| Compound | Space group | Case | Functional | Remark | Result |
|---|---|---|---|---|---|
| zinc-blende InAs | F-43m | B on As's site, charge -2, no free-carrier scattering, 1e20 defects/cm³ | r2SCAN + T-matrix and Boltzmann transport | this method missed its lab check on dopants that give free carriers; the host's gap nearly or wholly closes in this functional | average defect scattering rate of 0.5 THz phonons from mass contrast alone 0.019 ns⁻¹; average defect scattering rate of 1 THz phonons from mass contrast alone 0.39 ns⁻¹; average defect scattering rate of 1.5 THz phonons from mass contrast alone 4.2 ns⁻¹; average defect scattering rate of 2 THz phonons from mass contrast alone 8.8 ns⁻¹ |
| diamond cubic Si | Fd-3m | O on Si's site, charge -1, 1 unpaired electron, O relaxed off the site, like an interstitial beside a vacancy, no free-carrier scattering | PBEsol (partly with r2SCAN force constants) + T-matrix and Boltzmann transport | the same calculation in r2SCAN missed its lab check on dopants that give free carriers; leaves out scattering by the defect's spin or reorientation; from a small supercell, whose images affect the defect strongly; rough, as an atom is too loosely held to be harmonic; sensitive to a small gap between the defect's levels | defect density required to reduce the lattice thermal conductivity by 10% at 300 K 2e+18 cm⁻³; defect density required to reduce the lattice thermal conductivity by 50% at 300 K 3.9e+19 cm⁻³ |
| Sb monomer on bare TiN(100) | - | - | rev-vdW-DF2 | not checked against measurements; the program warned about an electronic state | adatom adsorption energy, E_ads = E(slab+atom) − E(slab) − E(atom) -2.705 eV |
| pair of neutral Na and Rh atoms in vacuum | - | different orbitals for different spins, lowest state found | scalar-relativistic r2SCAN | - | ⟨S**2⟩ at r = 0.5 Å 0.00; ⟨S**2⟩ at r = 0.6 Å 0.72; ⟨S**2⟩ at r = 0.7 Å 1.79; ⟨S**2⟩ at r = 0.8 Å 0.00; ⟨S**2⟩ at r = 0.9 Å 0.00; ⟨S**2⟩ at r = 1 Å 0.00 |
| splitting of chemisorbed CH3NH2 into adsorbed CH2NH2 and a hydrogen adatom on Si-terminated C54-type TiSi2(111) | - | - | rev-vdW-DF2 | not checked against measurements | ΔE_rxn (species adsorbed separately) 0.22 eV |
| ordinary Al–O bond in the vicinity of the interface of amorphous HfO2 on amorphous Al2O3 | - | 1.3 Å into the amorphous Al2O3 from interface 1, total charge 0, reaction: Al-O + H2 → Al-H + H-O | HSE06 + transition-state theory with a kT/h prefactor | one path at one site in one model; the bonds that change differ from those named; not checked against measurements | log₁₀ of the forward reaction rate (s⁻¹) including zero-point energy at 125 °C -2.9; log₁₀ of the forward reaction rate (s⁻¹) including zero-point energy at 400 °C 3.8; common logarithm of the zero-point-corrected back-reaction rate in s⁻¹ at 125 °C 8.1; common logarithm of the zero-point-corrected back-reaction rate in s⁻¹ at 400 °C 10.3 |
| gas-phase reaction SeMe2 + NH3 → SeMe(NH2) + CH4 | - | - | r2SCAN-D4//ωB97M-V | not checked against measurements; the program warned about an electronic state; the barrier from the reactants' complex may be much higher | ΔH‡ (298 K), one step, relative to separated reactants 332.1 kJ mol⁻¹ |
| a free-standing (11-20) film of 2 cation layers cut from α (corundum, R-3c) Ga2O3 | - | indexed on a 5.0 × 5.0 × 13.4 Å cell, bare | one-shot HSE06 on r2SCAN+rVV10 orbitals and geometries | not checked against measurements; it may have no barrier to the lower form; only metastable | γ_surf (mean of both faces) 1.5 J/m^2; energy relative to the bulk β (C2/m) phase 957.9 meV per cation |
| monoclinic HfO2 | - | F_i–F_O complex, charge +1, spin 1/2, on the O site with 3 Hf at a mean 2.08 Å, about C1 symmetry, nucleus: F with 1 O at 2.13 Å, 3 Hf at 2.22 to 2.47 Å and 1 F at 2.29 Å, part of the defect, 2.13 Å from the atom with the most spin | PBEsol on HSE06 geometries | a lower, rearranged state exists | N↑ − N↓ in the atom's Voronoi cell 0.090 electrons |
| CH4 adsorbed on Ru/Si-terminated CsCl-type RuSi(110) | - | - | r2SCAN+rVV10//rev-vdW-DF2 | the same calculation in rev-vdW-DF2 missed its lab check on binding energies | adsorption free energy in the harmonic approximation at 200 °C and 10 Pa 0.64 eV; adsorption free energy in the harmonic approximation at 300 °C and 10 Pa 0.80 eV; adsorption free energy in the harmonic approximation at 400 °C and 10 Pa 0.94 eV |
| gaseous Ru(C4H6)(CO) | - | name: (butadiene)(carbonyl)ruthenium | ωB97X-D3(BJ) | - | shortest Ru–C bond length (central atom to ligand) 1.870 Å; longest Ru(center)–C(ligand) distance 2.162 Å; C-Ru-C4H6 angle 124 degrees |
| an isolated pair of neutral Tc and Cd atoms | - | lowest electronic state found, positive if the Cd end is positive | scalar-relativistic r2SCAN | - | μ(R = 0.8 Å) -0.53 D; μ(R = 0.9 Å) -0.68 D; μ(R = 1 Å) -1.01 D; μ(R = 1.1 Å) -1.39 D; μ(R = 1.2 Å) -1.28 D; μ(R = 1.3 Å) -0.70 D |
| EI fragmentation AlCl(OH2) + e⁻ → [H2O]⁺ + AlCl + 2e⁻ (gas phase) | - | - | B2GP-PLYP-D3(BJ)//ωB97X-D3(BJ) | not checked against measurements | reaction threshold energy from thermochemistry at 0 K 12.76 eV |
| Co at the Mo(110)/TaN(0001) coincidence interface with Ta-terminated WC-type TaN | - | interfacial solute density of one atom per 1.05 nm², 15:14 surface cells in coincidence at 0.4°, TaN side strained by 1.4% and -0.7% | PBEsol | the same calculation in r2SCAN missed its lab check; an idealized interface, with no sites tried inside the TaN | Rice-Wang change in work of separation per solute atom, solute on the Mo fracture surface (negative if embrittling) -0.18 eV |
| ordinary Si–O bond in the vicinity of the interface of amorphous SiO2 on amorphous InGaZnO4 | - | 0.1 Å into the amorphous InGaZnO4 from interface 2, total charge 0, reaction: Si-O + H2 → Si-H + H-O | HISS | one path at one site in one model; an end point may not be fully relaxed; the path dips below its start; the path dips below its end; the products have a lower arrangement; not checked against measurements | reaction energy 1.32 eV |
| intact N2 molecule in the interstitial space of amorphous In–Ga–Zn oxide (In/Ga/Zn = 1/2/1) | - | at a site beside a void where it rests at charge 0 as an N2 molecule, with N bonded to In at 2.53 Å, and N bonded to In at 2.50 Å, Fermi level at the conduction band minimum, against N2 gas | DD-PBE0 | a learned potential made the glass; not checked against measurements; without dispersion; one site in one model | formation energy of the defect in the 0 charge state 0.92 eV |
| Ge(111), with one H on each top Ge atom | - | etch step (*Ge)SiI3 + I2(g) → *GeI + SiI4(g) (I2 breaking the last Si-Ge back bond), 1.25 nm² cell | HSE06-D3(BJ)//r2SCAN+rVV10 | not checked against measurements | reactant adsorption energy (negative if bound) -0.70 eV; reaction energy ΔEr (free reactants → free products) -0.98 eV; reaction energy ΔEr (free reactants to adsorbed products, desorption excluded) -1.71 eV; desorption energy E_des of the volatile product 0.73 eV |
| m-ZrO2 | - | point defect Al_Zr, net spin moment: 2 μB for charge +1, 1 μB for charge 0 | HISS | the same atoms are lower as another defect; the host itself traps this carrier about as well; this method missed its lab check | (+/0) donor level above the valence band 1.05 eV; (+/0) donor level below the conduction band 5.08 eV |
| cubic PdAl2 | #225 | after r2SCAN structural relaxation | PBEsol | - | ballistic-limit conductance per cross-sectional area, current crossing the (001) plane 0.965 ×10¹⁵ S/m²; ballistic-limit conductance per cross-sectional area, current crossing the (110) plane 0.925 ×10¹⁵ S/m²; ballistic-limit conductance per cross-sectional area, current crossing the (111) plane 0.977 ×10¹⁵ S/m² |
| reaction AlBr2(g) → AlBr(g) + Br(g) | - | - | CCSD(T)//ωB97X-D3(BJ) | not checked against measurements | BDE at 0 K 2.30 eV |
| Cl-adsorbed InP(110) (θ = 10.9 Cl/nm², initially adsorbate-free surface) | - | cell area 1.47 nm² | rev-vdW-DF2//r2SCAN+rVV10 | a rebuilt layer, which a real surface needn't reach; r2SCAN+rVV10 missed its lab check on level shifts | shift of the vacuum level from the unmodified surface, relative to the potential deep in the slab 0.54 eV |
| OH-terminated SiO2(101) (α-cristobalite, single silanols, 4.9 OH nm⁻²) | - | etch step (*O)3Si(OH) + H2O(g) + NH3(g) → (*O)2Si(OH)2 + *OH + NH3(g) (H2O breaking the Si-O back bond, with NH3 as the proton's relay), in-plane cell area of 1.63 nm² | HSE06-D3(BJ)//r2SCAN+rVV10 | r2SCAN+rVV10 missed its lab check on barriers; a better way to the gas may need less | overall reaction barrier, taken as the greatest climb from any state to a later one on the energy profile including desorption 1.49 eV |
| ZrO2:Sm (Pca2₁, 18.8% cation-site substitution, 4.69% of O sites vacant for charge balance) | - | fully relaxed, one Zr26Sm6O61 special quasirandom structure (SQS), single-domain, x_1 along the long axis and x_3 along P, with P referenced to fluorite | HSE06 | not checked against measurements; the polar phase is strongly distorted | elastic stiffness constant C11 287 GPa; elastic stiffness constant C22 367 GPa; elastic stiffness constant C33 366 GPa; elastic stiffness constant C23 125 GPa; elastic stiffness constant C13 86 GPa; elastic stiffness constant C12 110 GPa |
| Ir(111), with a quarter layer of O in fcc hollows (2×2) | - | band of the antisymmetric Ir-O stretch of O bonded to three Ir (8 modes per cell), simulation cell of 1.0 nm² | r2SCAN+rVV10 | such values missed their lab check in r2SCAN+rVV10 | lowest harmonic frequency in the band 407 cm-1; position of the band's highest-lying mode in the harmonic approximation 418 cm-1 |